First-principles data

compound, space group, case, functional, remark, result
ordered Hf0.5Zr0.5Se2S, #6, -, r²SCAN+rVV10, -, ΔEf -1.30 eV per atom
CuK2Sr, #164, temperature: 300, "self-consistent phonons (a learned potential corrected by PBEsol, on DFT's structure as the potential relaxed it when warm)", -, "static ω_min in the superlattice (300 K, SCPH, PBEsol-corrected MLIP) 3 cm-1; static SCPH frequency of the lowest cell-doubling mode at 300 K with a PBEsol-corrected potential 3 cm-1; static frequency of the lowest zone-center optical phonon at 300 K (SCPH, PBEsol-corrected potential) 10 cm-1; σ^A (300 K, with ZPM, SCPH, PBEsol-corrected MLIP) 0.31; volume per atom at 300 K (SCPH, PBEsol-corrected ML potential) 49.19 A^3/atom; vibrational free energy at 300 K (SCPH, PBEsol-corrected ML potential) -80.4 meV atom⁻¹"
Al3MoScZr, #166, -, DFT (PBEsol), -, atomic volume 17.6 A^3/atom
BrKPb2Se2, #139, -, optB86b-vdW, -, total magnetic moment per atom 0.00 μ_B/atom
BaPb3S5Sn, #160, -, r²SCAN+rVV10, -, average electron effective mass 0.30 m₀
GaNi2Zn2, #139, -, DFT (r2SCAN), -, volumetric mass density 8.70 g cm⁻³; energy relative to the most stable decomposition products 31 meV atom⁻¹; E_coh 3.29 eV per atom; DOS(EF) 0.32 per eV per atom
Be4Se5Zn, #160, "temperature: 300, bands: hse06, carriers: holes, doping: 19", derived from HSE06 and from r²SCAN's bands fitted to HSE06's (with spin-orbit coupling), -, calculated E_gap with SO coupling 2.90 eV
In9Pt13, #12, -, "r²SCAN, for the best-conducting or the mean polarisation", above a zero of ε1 at 2.89 eV that is too damped to count, energy ħω_pl of the lowest plasma resonance (highest-conductivity or mean polarisation) 12.26 eV
potassium sodalite (Al3ClK4O12Si3), -, -, DFT (r2SCAN), -, atomic volume 17.4 A^3/atom
Al8N9Zr2, #156, -, DFT (r2SCAN), -, volumetric mass density 4.01 g cm⁻³; E_coh 5.93 eV per atom; DOS(EF) 0.073 per eV per atom
LiCu, R-3m, -, optB86b-vdW, -, atomic volume 12.6 A^3/atom
Ga2GeS5, #44, temperature: 300, "Boltzmann equation in PET-MAD, on a structure that the potential relaxed and DFT didn't", -, "wave-like tunneling fraction of κL at 300 K from the Boltzmann transport equation with a machine learning potential 1 %; fractional four-phonon scattering rate Γ4/Γ_tot of heat-carrying phonons at 300 K from the Boltzmann transport equation (BTE) using an ML interatomic potential 12 %; mean free path above which phonons carry half of the heat at 300 K (Boltzmann transport, machine-learned potential) 51.3 nm"
Ca2Au2Bi, Cmmm, -, DFT (r2SCAN), -, volumetric mass density 8.96 g cm⁻³; energy relative to the most stable decomposition products 6 meV atom⁻¹; E_coh 3.51 eV per atom; DOS(EF) 0.24 per eV per atom
CaMgPt2, #123, -, DFT (r2SCAN), -, atomic volume 18.1 A^3/atom
NiAs-type CuSn, -, -, DFT (r2SCAN), -, ΔEf 0.01 eV per atom
La2PdSn4, Amm2, -, DFT (r2SCAN), -, electrical resistivity at 300 K 48.7 μΩ-cm